Computed values

triclinic C20H26N4O6S2 in P-1
functional: r²SCAN+rVV10
electron effective mass for density of states calculations: 3.4 m0
CB effective density of states at 300 K: 1.6e+20 per cm³
energy offset of the second conduction band from the first: 0.75 eV
effective mass of holes: 9.6 m0
mh* (DOS): 6.7 m0
effective density of states at the valence band edge at 300 K: 4.4e+20 per cm³

triclinic C14H15N3O4 in P-1
functional: r²SCAN+rVV10
electron effective mass for density of states calculations: 3.2 m0
CB effective density of states at 300 K: 1.4e+20 per cm³
energy offset of the second conduction band from the first: 0.19 eV
effective mass of holes: 2.1 m0
mh* (DOS): 5.8 m0
effective density of states at the valence band edge at 300 K: 3.5e+20 per cm³

monoclinic RbTl2MoBr8 in P2/m
functional: r²SCAN+U+rVV10
electron effective mass for density of states calculations: 2.7 m0
CB effective density of states at 300 K: 1.1e+20 per cm³
gap to the next-higher conduction band in the same spin channel: 0.00 eV
effective mass of holes: 1.1 m0
mh* (DOS): 2.0 m0
effective density of states at the valence band edge at 300 K: 7.3e+19 per cm³

K2ZnTe2 in Ibam
functional: r²SCAN+rVV10
electron effective mass for density of states calculations: 1.1 m0
CB effective density of states at 300 K: 3e+19 per cm³
energy offset of the second conduction band from the first: 1.00 eV
effective mass of holes: 1.9 m0
mh* (DOS): 2.5 m0
effective density of states at the valence band edge at 300 K: 9.9e+19 per cm³

triclinic C13H10N2O3 in P-1
functional: r²SCAN+rVV10
electron effective mass for density of states calculations: 6.1 m0
CB effective density of states at 300 K: 3.7e+20 per cm³
energy offset of the second conduction band from the first: 0.00 eV
effective mass of holes: 11 m0
mh* (DOS): 10 m0
effective density of states at the valence band edge at 300 K: 8.1e+20 per cm³

rhombohedral Ca2AgRh3O8 in R3m
functional: r²SCAN
electron effective mass for density of states calculations: 11 m0
CB effective density of states at 300 K: 9.6e+20 per cm³
gap to the next-higher conduction band in the same spin channel: 0.13 eV
effective mass of holes: 3.8 m0
mh* (DOS): 8.7 m0
effective density of states at the valence band edge at 300 K: 6.5e+20 per cm³

monoclinic K3InNp2S6 in C2/m
functional: r²SCAN+rVV10
electron effective mass for density of states calculations: 0.74 m0
CB effective density of states at 300 K: 1.6e+19 per cm³
gap to the next-higher conduction band in the same spin channel: 0.94 eV
energy of the opposite-spin conduction band minimum above the CBM: 0.34 eV
effective mass of holes: 2.0 m0
mh* (DOS): 2.1 m0

Li3Mn3Ti2O10 in P-1
functional: r²SCAN+U
electron effective mass for density of states calculations: 11 m0
CB effective density of states at 300 K: 9.1e+20 per cm³
gap to the next-higher conduction band in the same spin channel: 0.33 eV
effective mass of holes: 3.6 m0
mh* (DOS): 4.1 m0
effective density of states at the valence band edge at 300 K: 2.1e+20 per cm³

monoclinic C10H22Br2N2 in C2/c
functional: r²SCAN+rVV10
electron effective mass for density of states calculations: 1.4 m0
CB effective density of states at 300 K: 4.2e+19 per cm³
energy offset of the second conduction band from the first: 0.34 eV
effective mass of holes: 13 m0
mh* (DOS): 12 m0
effective density of states at the valence band edge at 300 K: 1e+21 per cm³

RbVSbI6 in P312
functional: r²SCAN+U+rVV10
electron effective mass for density of states calculations: 2.5 m0
CB effective density of states at 300 K: 1e+20 per cm³
gap to the next-higher conduction band in the same spin channel: 0.01 eV
effective mass of holes: 7.0 m0
mh* (DOS): 4.8 m0
effective density of states at the valence band edge at 300 K: 2.6e+20 per cm³

orthorhombic Tl5CrBr8 in Cmmm
functional: r²SCAN+U+rVV10
electron effective mass for density of states calculations: 9.1 m0
CB effective density of states at 300 K: 6.9e+20 per cm³
gap to the next-higher conduction band in the same spin channel: 0.02 eV
effective mass of holes: 1.2 m0
mh* (DOS): 2.3 m0
effective density of states at the valence band edge at 300 K: 9e+19 per cm³

Cs2Ag3CeF12 in C2
functional: r²SCAN
electron effective mass for density of states calculations: 6.9 m0
CB effective density of states at 300 K: 4.5e+20 per cm³
gap to the next-higher conduction band in the same spin channel: 0.19 eV
effective mass of holes: 5.3 m0
mh* (DOS): 5.2 m0
effective density of states at the valence band edge at 300 K: 3e+20 per cm³

tetragonal RaAu2F12 in P-4m2
functional: r²SCAN+rVV10
electron effective mass for density of states calculations: 2.1 m0
CB effective density of states at 300 K: 7.8e+19 per cm³
energy offset of the second conduction band from the first: 0.00 eV
effective mass of holes: 3.9 m0
mh* (DOS): 12 m0
effective density of states at the valence band edge at 300 K: 1.1e+21 per cm³

monoclinic C12H12N4O7 in P21
functional: r²SCAN+rVV10
electron effective mass for density of states calculations: 16 m0
CB effective density of states at 300 K: 1.6e+21 per cm³
energy offset of the second conduction band from the first: 0.00 eV
effective mass of holes: 2.2 m0
mh* (DOS): 4.2 m0
effective density of states at the valence band edge at 300 K: 2.2e+20 per cm³

C10H15N5O4 in P21
functional: r²SCAN+rVV10
electron effective mass for density of states calculations: 2.9 m0
CB effective density of states at 300 K: 1.3e+20 per cm³
energy offset of the second conduction band from the first: 0.20 eV
effective mass of holes: 5.7 m0
mh* (DOS): 4.4 m0
effective density of states at the valence band edge at 300 K: 2.4e+20 per cm³

Rb2BeO2 in P21/c
functional: r²SCAN
electron effective mass for density of states calculations: 0.42 m0
CB effective density of states at 300 K: 6.9e+18 per cm³
energy offset of the second conduction band from the first: 1.75 eV
effective mass of holes: 8.4 m0
mh* (DOS): 12 m0
effective density of states at the valence band edge at 300 K: 1e+21 per cm³

trigonal Nb3TeICl6 in P3m1
functional: r²SCAN+rVV10
electron effective mass for density of states calculations: 6.0 m0
CB effective density of states at 300 K: 3.7e+20 per cm³
energy offset of the second conduction band from the first: 0.61 eV
effective mass of holes: 7.2 m0
mh* (DOS): 11 m0
effective density of states at the valence band edge at 300 K: 8.6e+20 per cm³

C17H15N7O in P-1
functional: r²SCAN+rVV10
electron effective mass for density of states calculations: 6.0 m0
CB effective density of states at 300 K: 3.7e+20 per cm³
energy offset of the second conduction band from the first: 0.08 eV
effective mass of holes: 4.4 m0
mh* (DOS): 9.4 m0
effective density of states at the valence band edge at 300 K: 7.2e+20 per cm³

Zn2TeF8 in C2/m
functional: r²SCAN
electron effective mass for density of states calculations: 1.5 m0
CB effective density of states at 300 K: 4.8e+19 per cm³
energy offset of the second conduction band from the first: 2.21 eV
effective mass of holes: 1.3 m0
mh* (DOS): 3.6 m0
effective density of states at the valence band edge at 300 K: 1.7e+20 per cm³

monoclinic Cs2CaHg2Se4 in C2/m
functional: r²SCAN+rVV10
electron effective mass for density of states calculations: 0.26 m0
CB effective density of states at 300 K: 3.4e+18 per cm³
energy offset of the second conduction band from the first: 0.34 eV
effective mass of holes: 1.1 m0
mh* (DOS): 2.4 m0
effective density of states at the valence band edge at 300 K: 9.5e+19 per cm³

trigonal CsLiPdF6 in P312
functional: r²SCAN
electron effective mass for density of states calculations: 14 m0
CB effective density of states at 300 K: 1.3e+21 per cm³
energy offset of the second conduction band from the first: 0.01 eV
effective mass of holes: 14 m0
mh* (DOS): 21 m0
effective density of states at the valence band edge at 300 K: 2.4e+21 per cm³

KGdW2O8 in C2/c
functional: r²SCAN
electron effective mass for density of states calculations: 8.0 m0
CB effective density of states at 300 K: 5.7e+20 per cm³
gap to the next-higher conduction band in the same spin channel: 0.18 eV
energy of the opposite-spin conduction band minimum above the CBM: 0.00 eV
effective mass of holes: 4.0 m0
mh* (DOS): 5.9 m0

tetragonal La2OsO5 in I4/m
functional: r²SCAN
electron effective mass for density of states calculations: 4.6 m0
CB effective density of states at 300 K: 2.5e+20 per cm³
gap to the next-higher conduction band in the same spin channel: 0.31 eV
effective mass of holes: 8.1 m0
mh* (DOS): 10 m0
effective density of states at the valence band edge at 300 K: 8.1e+20 per cm³

orthorhombic Gd3O4Br in Cmcm
functional: r²SCAN
electron effective mass for density of states calculations: 0.71 m0
CB effective density of states at 300 K: 1.5e+19 per cm³
gap to the next-higher conduction band in the same spin channel: 0.20 eV
effective mass of holes: 3.5 m0
mh* (DOS): 3.5 m0
effective density of states at the valence band edge at 300 K: 1.6e+20 per cm³

monoclinic CaZn(SO4)2 in C2/m
functional: r²SCAN
electron effective mass for density of states calculations: 0.55 m0
CB effective density of states at 300 K: 1e+19 per cm³
energy offset of the second conduction band from the first: 1.22 eV
effective mass of holes: 2.8 m0
mh* (DOS): 3.8 m0
effective density of states at the valence band edge at 300 K: 1.9e+20 per cm³

triclinic ZnInGaTe3S in P1
functional: r²SCAN+rVV10
electron effective mass for density of states calculations: 0.26 m0
CB effective density of states at 300 K: 3.4e+18 per cm³
energy offset of the second conduction band from the first: 0.70 eV
effective mass of holes: 0.56 m0
mh* (DOS): 1.2 m0
effective density of states at the valence band edge at 300 K: 3.4e+19 per cm³

tetragonal Cu4HfS4 in I-42m
functional: r²SCAN
electron effective mass for density of states calculations: 1.0 m0
CB effective density of states at 300 K: 2.5e+19 per cm³
energy offset of the second conduction band from the first: 0.32 eV
effective mass of holes: 2.3 m0
mh* (DOS): 6.4 m0
effective density of states at the valence band edge at 300 K: 4e+20 per cm³

monoclinic PrEr3S6 in P21/m
functional: r²SCAN
electron effective mass for density of states calculations: 0.78 m0
CB effective density of states at 300 K: 1.7e+19 per cm³
energy offset of the second conduction band from the first: 0.63 eV
effective mass of holes: 0.73 m0
mh* (DOS): 0.97 m0
effective density of states at the valence band edge at 300 K: 2.4e+19 per cm³

RbHfSe2F in P21/m
functional: r²SCAN+rVV10
electron effective mass for density of states calculations: 3.0 m0
CB effective density of states at 300 K: 1.3e+20 per cm³
energy offset of the second conduction band from the first: 0.37 eV
effective mass of holes: 0.45 m0
mh* (DOS): 1.9 m0
effective density of states at the valence band edge at 300 K: 6.7e+19 per cm³

GdMoO4Br in P-1
functional: r²SCAN
electron effective mass for density of states calculations: 1.3 m0
CB effective density of states at 300 K: 3.8e+19 per cm³
gap to the next-higher conduction band in the same spin channel: 0.19 eV
energy of the opposite-spin conduction band minimum above the CBM: 0.03 eV
effective mass of holes: 1.2 m0
mh* (DOS): 4.1 m0

orthorhombic Ba3AlO4F in Pnma
functional: r²SCAN
electron effective mass for density of states calculations: 0.91 m0
CB effective density of states at 300 K: 2.2e+19 per cm³
energy offset of the second conduction band from the first: 0.27 eV
effective mass of holes: 3.8 m0
mh* (DOS): 7.8 m0
effective density of states at the valence band edge at 300 K: 5.5e+20 per cm³

tetragonal Na2PbCoO4 in I-4
functional: r²SCAN+U
electron effective mass for density of states calculations: 0.18 m0
CB effective density of states at 300 K: 2e+18 per cm³
energy of the opposite-spin conduction band minimum above the CBM: 0.13 eV
effective mass of holes: 3.1 m0
mh* (DOS): 5.8 m0
effective density of states at the valence band edge at 300 K: 3.5e+20 per cm³